Computed values

At the r2SCAN+rVV10 level, rhombohedral Cl18 Hf1 Nb6 (R-3) shows an electron density of states mass of 14 m_e, an effective density of conduction states at 300 K of 1.3e+21 per cm³, a distance to the next conduction band of 0.00 eV, a hole mass of 9.6 m_e, a hole density of states mass of 5.4 m_e and an effective density of valence states at 300 K of 3.2e+20 per cm³.